Simulation summary

Σ9(221)[1-10] STGB in an fcc iridium bicrystal
functional: r2SCAN + Landauer transport
remark: this method missed its lab check
specific resistance: 0.636 fΩ m²
mean reflection coefficient for electrons: 55.4 %
G/A (Landauer): 0.8717 ×10¹⁵ S/m²

bcc W(110)/O/bcc W(110) junction with 3.5 O atoms per nm², lower layer first, close-packed rows parallel
functional: LAK + Landauer transport
remark: the same calculation in r2SCAN missed its lab check on sharp joins of pure metals; an idealized interface
specific resistance: 0.629 fΩ m²
mean reflection coefficient for electrons: 30.5 %
G/A (Landauer): 0.4844 ×10¹⁵ S/m²